DFT results

formula & space group & system & method & V/N [Å³/atom] \\
\hline
W3MoTe8 & Pmm2 & +1.5% biaxial strain in the (010) plane & rev-vdW-DF2 & 26.0 \\
HgBa2FeO4 & P4/mmm & - & DFT (PBEsol) & 18.1 \\